Q: What does MACE-MPA-0 (machine-learned potential) give for a substitutional Pb impurity at the Pt site in fluorite-type PtGa₂ [#225] (1 of 8 replaced)?
A: The substitutional energy is 2.42 eV.

Q: What does PBE+D3(BJ) give for a substitutional Bi impurity at the Te site (site 1 of 4) in WMoS₂Te₂ [#156] (1 of 12 replaced)?
A: The substitutional energy is 1.29 eV.